Calculated properties

formula & case & functional & result \\
\hline
the transition state of the gas-phase protolysis PtCl2(CO)2 + CH3CH2OH → Pt(CH3CH2O)Cl(CO)2 + HCl & singlet path & ωB97X-D3(BJ) & Pt-Cl distance (breaking bond) 2.71 Å; Pt-Cl Mayer bond order (breaking bond) 0.41; H-O distance (breaking bond) 0.99 Å; H-O Mayer bond order (breaking bond) 0.84; Pt-O distance (forming bond) 2.29 Å; Pt-O Mayer bond order (forming bond) 0.28 \\
exchange reaction PtHCl(CO)2(g) + AlH3(g) → PtH2(CO)2(g) + AlH2Cl(g) & - & ωB97X-D3(BJ) & Pt-Cl distance (reacting bond in the first reactant) 2.29 Å; Pt-Cl Mayer bond order (reacting bond in the first reactant) 0.80; Hirshfeld charge on the Pt in the first reactant 0.22 e; Al-H distance (reacting bond in the second reactant) 1.59 Å; Al-H Mayer bond order (reacting bond in the second reactant) 0.95; Hirshfeld charge on the Al in the second reactant 0.49 e \\